Calculated properties

With r²SCAN on HSE06 geometries, we obtain for Al on Si's site next to In on Si's site in diamond cubic Si (Fd-3m) (charge -1, spin 1/2, about C3v symmetry, nucleus: Si with 3 Si at 2.34 to 2.35 Å and 1 Al at 2.39 Å, 2.39 Å from the atom with the most spin, mean of 3 alike) (remark: the isotropic part lacks core polarization) an isotropic hyperfine interaction with the ²⁹Si nucleus of -11.3 MHz and an anisotropic part b of the silicon-29 hyperfine interaction (where A∥ = a + 2b) of -2.29 MHz.